{"compound": "Mn2O8Sn3", "space_group": "C2/m", "system": "(110)-oriented surface, d_slab = 10.5 Å", "method": "r²SCAN", "largest atomic spin magnetic moment [μB]": 4.295}
{"compound": "MgMoTi2", "space_group": "P4/mmm", "system": "(110)-oriented surface, d_slab = 4.5 Å", "method": "WC", "vacuum work function [eV]": 3.7}
{"compound": "Ge3Ta2Zr3", "space_group": "P6_3/mcm", "system": "Y_Zr, 1 out of 12", "method": "r2SCAN+rVV10", "remark": "doubtful: it includes the strain energy of another functional's geometry", "ΔE_sub [eV]": 0.1}
{"compound": "Al3HfNi4", "space_group": "P4/mmm", "system": "Ga_Al (site 3 of 3), 1 out of 12", "method": "r2SCAN+SOC", "remark": "doubtful: it includes the strain energy of another functional's geometry", "ΔE_sub [eV]": 0.6}
{"compound": "1T-hafnium ditelluride", "system": "Ag_Hf, 1 out of 9", "method": "HSE06+D3(BJ)", "ΔE_sub [eV]": 3.9}
{"compound": "WO3", "space_group": "P4/nmm", "method": "HSE", "theoretical largest spacing between adjacent energy levels near the Fermi level [eV]": 1.688, "theoretical occupied-unoccupied gap [eV]": 1.688, "experimental value": "WO3 (phase not stated): band gap = 2.8 eV (orthorhombic)"}
{"compound": "Ge3Nb4W", "space_group": "I4/mcm", "system": "(101)-oriented surface, d_slab = 11.4 Å", "method": "r²SCAN", "avg. NN distance rNN [angstrom]": 2.635, "film thickness measured between the outermost atomic centers [angstrom]": 10.00, "smallest interatomic separation [angstrom]": 2.540}
{"compound": "Bi2NiO6", "space_group": "P4_2/mnm", "system": "(001)-oriented surface, d_slab = 9.8 Å", "method": "GGA-PBEsol", "N(E) within ~0.2 eV of EF [states/eV per atom]": 0.458, "spin polarization near the Fermi level [%]": -38.22, "largest atomic spin magnetic moment [μB]": 0.131}
{"compound": "SiO2 (silica)", "space_group": "P6_322", "method": "HSE", "lattice parameter a [angstrom]": 5.092, "cell length c [angstrom]": 8.552, "experimental value": "a = 5.01 Å (β-tridymite (intermediate))"}
{"compound": "Cd2Hg2Te7Zn3", "space_group": "Cm", "system": "As_Te (site 2 of 7), 1 out of 21", "method": "r²SCAN", "ΔE_sub [eV]": 1.2}
{"compound": "S8Sc6Zr", "space_group": "Fm-3m", "system": "Se_S (6-fold site), 1 out of 32", "method": "HSE", "remark": "doubtful", "ΔE_sub [eV]": 0.6}
{"compound": "GeO4Si", "space_group": "C222_1", "method": "HSE", "theoretical electronic band gap [eV]": 6.5}